{"formula": "a-HfO2 (6.7 OH/nm²)", "case": "reaction O-H* + Hf(NMe2)4 → O-Hf(NMe2)3* + HNMe2 (Hf(NMe2)4 = tetrakis(dimethylamido)hafnium) at a full inhibitor layer of butyltrihydroxysilane (bound by Si(nBu)(OH)3 + OH* → SiC4H11O3* + H2O; 4.2 per nm²), 1.19 nm² supercell", "xc": "optB88-vdW//r2SCAN+rVV10", "remark": "not checked against measurements; from a constrained structure, not a true saddle; one patch of a glass that a learned potential made; other bonds change too; the reference layer relaxed to a lower form", "ΔETS (vs. separated reactants) [eV]": 5.19, "barrier height measured from the adsorbed state [eV]": 6.19, "change in transition-state energy due to the inhibitor (inhibited − uninhibited, most favorable site on each) [eV]": 7.21}